DFT results

Experimentally, SnTe (Fm-3m) has a formation enthalpy of -14.5 kcal/mol (298 K). With r²SCAN+rVV10, we obtain for trigonal SnTe (tin telluride) in P3m1 an E_f of -0.2 eV atom⁻¹. With r²SCAN, we obtain for tetragonal BaAgGaSn₂ intermetallic in I4mm a ρ × λ parallel to the c axis of 33.30 10⁻¹⁶ Ω m². Calculations on tetragonal SrZnSi₂N₄ in I-4 with MS1 yield a hole effective mass (harmonic mean over directions) of 1.875 m_0. Calculations on monoclinic VTaNbC₃ (vanadium tantalum niobium carbide) in C2 with r²SCAN yield a DOS within ~0.4 eV of EF of 0.454 states/eV per atom.